Simulation summary

Crystal & Space group & Functional & Result \\
\hline
LiNbO3-type O$_{3}$SnZn & R3c, #161 & PBEsol & maximum zone-centre phonon frequency ω$_{max}$ of the modelled cell 667.7 1/cm \\
hexagonal intermetallic Zr$_{6}$CoAl$_{2}$ & P$\bar{6}$2m, #189 & PBEsol & heat of formation -0.36 eV per atom \\